Simulation summary

According to r2SCAN+D3(BJ)-ATM, a neutral P vacancy (site 1 of 3) in Ga6N2P3As [P3m1] (36-atom cell) (remark: doubtful: the moment doesn't fit the electron count, so bands are partly filled on this k-mesh) has a cell spin magnetic moment of 1.102 μ_B and a highest spin magnetic moment among all atomic sites of 0.200 μ_B. According to DFT (PBEsol), manganese on the molybdenum site (4-fold site) in beta′-MoO3 [No. 14] (1 in 8) has a cell spin magnetic moment of 1 μ_B and a highest spin magnetic moment among all atomic sites of 0.681 μ_B. At the PBEsol+SOC level, tungsten on the lanthanum site (site 1 of 2) in C-type La2O3 (1 in 16) (remark: doubtful: the moment doesn't fit the electron count, so bands are partly filled on this k-mesh) shows a cell spin magnetic moment of 2.831 μ_B, a highest spin magnetic moment among all atomic sites of 1.907 μ_B and a magnitude of the largest atomic orbital magnetic moment of 0.301 μ_B. At the HLE17 level, carbon on the nitrogen site (site 3 of 3) in ordered In0.4Al0.6N [No. 119] (1 in 25) shows a cell spin magnetic moment of 1.006 μ_B and a highest spin magnetic moment among all atomic sites of 0.363 μ_B. According to PBEsol+U, nitrogen on the oxygen site in HoOH [No. 216] (12.5% N) has a cell spin magnetic moment of 31 μ_B and a highest spin magnetic moment among all atomic sites of 3.930 μ_B. At the TASK level, Sn substituting for I in IOF3 [P212121] (25% Sn) shows a cell spin magnetic moment of 1 μ_B and a highest spin magnetic moment among all atomic sites of 0.224 μ_B. According to DFT (r2SCAN), germanium on the aluminum site (site 1 of 3) in Al5GaN5P [No. 146] (1 in 10) has a cell spin magnetic moment of 0.983 μ_B and a highest spin magnetic moment among all atomic sites of 0.214 μ_B. At the vdW-DF level, a neutral vacant bismuth site in BiBaLi [No. 129] (24-atom cell) (remark: doubtful) shows a cell spin magnetic moment of 0.000 μ_B and a highest spin magnetic moment among all atomic sites of 0.000 μ_B. At the DFT (r2SCAN) level, nitrogen on the sulfur site in ordered Li2S0.5Se0.5 [No. 123] (1 in 4) shows a cell spin magnetic moment of 1 μ_B and a highest spin magnetic moment among all atomic sites of 0.560 μ_B. According to DFT (PBEsol), a neutral arsenic interstitial in ordered GaAs0.8Sb0.2 [No. 82] (40-atom cell) (remark: doubtful: the moment doesn't fit the electron count, so bands are partly filled on this k-mesh) has a cell spin magnetic moment of 0.524 μ_B and a highest spin magnetic moment among all atomic sites of 0.091 μ_B. At the DFT (r2SCAN) level, rhodium on the silicon site in Bi2Si3O9 [No. 176] (1 in 6) shows a cell spin magnetic moment of 1 μ_B and a highest spin magnetic moment among all atomic sites of 0.489 μ_B. According to AM05, strontium on the yttrium site in fergusonite TaYO4 [No. 15] (1 in 4) (remark: doubtful: the moment doesn't fit the electron count, so bands are partly filled on this k-mesh) has a cell spin magnetic moment of 0.777 μ_B and a highest spin magnetic moment among all atomic sites of 0.082 μ_B.